{"compound": "In6Ga2Se6TeS", "system": "freestanding sheet", "method": "r²SCAN", "energy of mixing from In3GaSe3S and In3GaSe3Te as such sheets [meV/atom]": -1.289}